1. NaHg2AlF8 (C2/m, No. 12): r2SCAN meta-GGA conduction-band effective mass at 20° from the normal to the (001) plane 0.52 m_0, m_e*[010] 0.61 m_0, effective electron mass at 20° to the a direction 0.67 m_0
2. C12H2F8N2 (P21/c): r2SCAN+rVV10 effective electron mass at 10° to the [10−1] direction 1.0 m_0, m_e*[010] 2.0 m_0, effective electron mass at 23° to the [101] direction 3.1 m_0